{"formula": "hcp Ag", "case": "relaxed from hcp", "xc": "SCC-DFTB (tight binding)", "density of states within about 0.2 eV of the Fermi level [states/eV per atom]": 0.342, "mean Fermi velocity [10⁵ m/s]": 11.48, "energy relative to the fcc structure [meV/atom]": 2.10}
{"formula": "Pt4CoAl3", "sg": "P3m1", "xc": "PBEsol", "density of states within about 0.2 eV of the Fermi level [states/eV per atom]": 0.645, "spin polarisation near the Fermi level [%]": -26.68, "largest spin moment on one atom [μB]": 1.126}